Simulation summary

## KTmZrSe4 (P-1)
r2SCAN+rVV10 results
formation energy: -1.8 eV per atom

## LiY2AgTe4 (P2_1)
r2SCAN+rVV10 results
formation energy: -1.3 eV per atom